At the r2SCAN (VASP, relaxed) level, the P dopant occupying Si site 4 in the film of an a-Ti0.50(Si,Ge)0.50-on-Si0.5Ge0.5 contact (coordination 2 Ti + 1 Ge + 2 Si, sample 11) shows an energy of segregation from the bulk of -1.33 eV, a change in electron Schottky barrier height of 0.0439 eV and an excess volume introduced by the dopant of -14.1 Å^3.
At the the mean of r2SCAN and BEEF-vdW level, an oxygen adlayer on a Pb(ML)/Pb/Y(0001) stack subjected to +3% strain (remark: the structure didn't stay intact) shows an adsorption energy of atomic oxygen at 1/4 monolayer coverage of -1.58 eV, an E_ads(O) from 1/4 to 1/2 ML of -1.58 eV, a differential Ead of O (θ from 1/2 to 1 ML) of -1.22 eV, a change in surface work function upon adsorption of 1/4 ML of 0.29 eV and a ΔE_swap of the top two layers with O adsorbed of 0.00 eV/atom.
According to PET-MAD (a learned potential, unrelaxed), In for Si in plane 2 (site 4, with 1 Ti and 4 Si as neighbours) at a contact of amorphous Ti0.62Si0.38 on Si, sample 1 has an energy of segregation from the bulk of -0.607 eV.
According to a tunnelling model on r2SCAN (VASP, relaxed), the B-on-Si defect in atomic layer 4 (site 1, next to 4 Si atoms) of the Si/amorphous Ti0.50Si0.50 junction, sample 1 has a log₁₀(ρc in Ω·cm²) of -9.21.
According to HSE06 (our DFT code, free layers: 2, layers: 4, vacuum ang: 18), oxygen on Re(0001) (remark: may be unconverged) has a change in surface work function upon adsorption of 1/4 ML of 0.029 eV.
At the r2SCAN (CP2K, on a learned potential's structure, mesh: 2) level, O hopping along Si⁰-Si²⁺-NH(for O) at a Si(001)/SiO2 interface, model B (entry 33: Si-Si 2.37 Å, Si-O-Si 143°) at +1.0% strain shows a formation energy E_f relative to the atom in bulk crystalline Si of -1.26 eV and an E_final − E_initial for the jump of 4.10 eV.
At the r2SCAN (VASP, relaxed) level, As for Si in plane 4 (site 1, with 2 Ge and 2 Si as neighbours) at a contact of amorphous Ti0.50(Si,Ge)0.50 on Si0.5Ge0.5, wide sample 1 shows an energy of segregation from the bulk of -0.682 eV, a change in electron Schottky barrier height of -0.402 eV and an excess volume introduced by the dopant of 2.53 Å^3.
According to LDA (SIESTA, on a learned potential's structure, single-ζ), a Σ11(113) grain boundary in copper with sulfur replacing the host atom at the most spacious site has a grain boundary specific resistivity of 1.054 fΩ m².
At the PET-MAD (a learned potential) level, a (10-13) grain boundary in Ru with C in hole 1 and C in hole 3 and S for its tight atom shows an E_seg per defect of -0.392 eV, a grain boundary formation energy of -0.223 J/m2 and a GB excess volume of 1.21 Å.
At the PET-MAD (a learned potential) level, the C diffusion step along (NH)_O–Si⁴⁺–O in Si(001)/SiO2 interface model B at a strain of -8.0% (around site 12, ∠Si–O–Si = 138° and 133°) shows a formation energy E_f relative to the atom in bulk crystalline Si of 3.48 eV and an E_final − E_initial for the jump of 0.547 eV.
At the PET-MAD (a learned potential) level, a Σ5(210) grain boundary in Cu with C in hole 1, in a 2-fold cell shows an E_seg per defect of -0.697 eV, a grain boundary formation energy of 0.581 J/m2 and a GB excess volume of 0.424 Å.
At the PET-MAD (a learned potential) level, O2 on a monolayer of Au on Nb(110) at +8% strain, with oxygen at 1/2 ML shows an activation energy for O2 dissociation of 0.70 eV and a dissociative ΔE_ads of O2 of 0.698 eV.
According to r2SCAN (VASP, relaxed), Sb for Si in plane 1 (site 2, with 2 Ni and 3 Si as neighbours) at a contact of amorphous Ni0.50Si0.50 on Si, sample 4 has an energy of segregation from the bulk of -0.647 eV, a change in electron Schottky barrier height of -0.244 eV and an excess volume introduced by the dopant of 8.74 Å^3.
At the PET-MAD (a learned potential) level, the monolayer Ru/Co(0001) surface with adsorbed oxygen shows an adsorption energy of atomic oxygen at 1/4 monolayer coverage of -3.25 eV, an E_ads(O) from 1/4 to 1/2 ML of -2.66 eV, a differential Ead of O (θ from 1/2 to 1 ML) of -0.822 eV and a surface-normal vibrational wavenumber of O at 1/4 ML of 536 1/cm.
At the a tunnelling model on HSE06 with spin–orbit coupling level, B for Si in plane 2 (site 1, with 3 Ge and 1 Si as neighbours) at a contact of amorphous Ti0.50(Si,Ge)0.50 on Si0.5Ge0.5, sample 4 shows a log₁₀(ρc in Ω·cm²) of -8.94.
According to r2SCAN (VASP, relaxed), Al_Si at the a-Ti0.33(Si,Ge)0.67/Si0.5Ge0.5 contact (sample 3, plane 5, site 1, neighbours: 2 Ge, 2 Si) has an energy of segregation from the bulk of 0.011 eV, a change in electron Schottky barrier height of 1.16 eV and an excess volume introduced by the dopant of 2.65 Å^3.
At the PET-MAD (a learned potential) level, Pd hopping along Si⁴⁺-O-Si⁴⁺ in amorphous SiO2, model D (across 18: Si-O-Si 124°) shows a formation energy E_f relative to the atom in bulk crystalline Si of 3.56 eV and a migration energy barrier of 0.112 eV.
At the MP2 (PySCF, basis: jun-cc-pV(Q+d)Z) level, the Al(SH) insertion step at the H3Si–SiH3 bond shows an overall reaction energy of -98.15 kJ mol⁻¹ and a singlet–triplet splitting of the attacking species of 216.12 kJ mol⁻¹.
According to r2SCAN (VASP, relaxed), S in a void of the film (site 1, with 6 Si as neighbours) at a contact of amorphous Ti0.50Si0.50 on Si, wide sample 9 has an energy of segregation from the bulk of -1.57 eV, a change in electron Schottky barrier height of -0.085 eV and an excess volume introduced by the dopant of 5.60 Å^3.
At the PET-MAD (a learned potential, unrelaxed) level, sample 2 of silicon contacted by amorphous Y0.33Si0.67 with the Si atom at site 3 of plane 1 (adjacent to 2 Y and 3 Si) replaced by C shows an energy of segregation from the bulk of -0.147 eV.
At the LDA (CP2K, on a learned potential's structure) level, a Σ13(510) grain boundary in Ir, second form shows a grain boundary specific resistivity of 0.5137 fΩ m².
At the the mean of r2SCAN and BEEF-vdW level, O* on strained Cu(111) (ε = +1%) shows an adsorption energy of atomic oxygen at 1/4 monolayer coverage of -1.60 eV, an E_ads(O) from 1/4 to 1/2 ML of -0.307 eV, a differential Ead of O (θ from 1/2 to 1 ML) of 1.11 eV, a change in surface work function upon adsorption of 1/4 ML of 0.99 eV, a surface-normal vibrational wavenumber of O at 1/4 ML of 458 1/cm and a ΔE_swap of the top two layers with O adsorbed of 0.00 eV/atom.
According to r2SCAN (our DFT code, relaxing), a co-doped Ru (20-21) grain boundary (O at interstitial position 1, H at interstitial position 3, Cl on the large-volume substitutional site) has an E_seg per defect of -1.31 eV, a GB excess volume of 1.17 Å and a grain boundary specific resistivity of 1.077 fΩ m².
At the the mean of r2SCAN and BEEF-vdW level, O adsorbed on monolayer Ru on Rh(111) under +0.7% strain shows an adsorption energy of atomic oxygen at 1/4 monolayer coverage of -2.91 eV, an E_ads(O) from 1/4 to 1/2 ML of -2.39 eV, a differential Ead of O (θ from 1/2 to 1 ML) of -1.80 eV, a change in surface work function upon adsorption of 1/4 ML of 0.20 eV, a surface-normal vibrational wavenumber of O at 1/4 ML of 486 1/cm and a ΔE_swap of the top two layers with O adsorbed of 0.11 eV/atom.
According to PET-MAD (a learned potential), a Σ3(111) grain boundary in Mo with O in hole 3, in a 2-fold cell has an E_seg per defect of -1.74 eV and a GB excess volume of 0.405 Å.
According to BEEF-vdW (VASP), O on the Fe(110)-supported V monolayer with an interlayer of Ni (slab strained by -0.8%) has an adsorption energy of atomic oxygen at 1/4 monolayer coverage of -4.75 eV, an E_ads(O) from 1/4 to 1/2 ML of -3.81 eV and a differential Ead of O (θ from 1/2 to 1 ML) of -2.87 eV.
According to PET-MAD (a learned potential), a Ru (10-15) grain boundary with C at interstitial site 3, substitutional S at the loose site and substitutional O at the tight site has an E_seg per defect of -1.19 eV, a grain boundary formation energy of -0.0410 J/m2 and a GB excess volume of 1.16 Å.
At the LDA (CP2K, on a learned potential's structure) level, a Σ5(310) grain boundary in Rh with S in hole 1 and H in hole 2 shows a grain boundary specific resistivity of 0.7019 fΩ m².
At the r2SCAN (VASP, relaxed, spin orbit: False) level, Sb_Si at the a-Ti0.50(Si,Ge)0.50/Si0.5Ge0.5 contact (sample 11, plane 1, site 1, neighbours: 2 Ge, 2 Si) shows an energy of segregation from the bulk of -1.04 eV, a change in electron Schottky barrier height of -0.449 eV and an excess volume introduced by the dopant of 8.96 Å^3.
At the PET-MAD (a learned potential) level, C hopping along Si³⁺-O-Ge(for Si⁴⁺) at a Si(110)/SiO2 interface, model A (across 1: Si-O-Si 125°) at -0.1% strain shows a formation energy E_f relative to the atom in bulk crystalline Si of 2.19 eV and an E_final − E_initial for the jump of 1.10 eV.
According to PET-MAD (a learned potential), the second variant of the Σ17(410) grain boundary in molybdenum with the atom at the spacious site removed has an E_seg per defect of -0.256 eV, a grain boundary formation energy of 3.00 J/m2 and a GB excess volume of 0.666 Å.
According to r2SCAN (CP2K, relaxed, mesh: 4), H hopping along O-Si⁴⁺-O at a thick Si(001)/SiO2 interface, model D (around 16: Si-O-Si 131° and 139°) has a formation energy E_f relative to the atom in bulk crystalline Si of 0.174 eV and a migration energy barrier of 1.08 eV.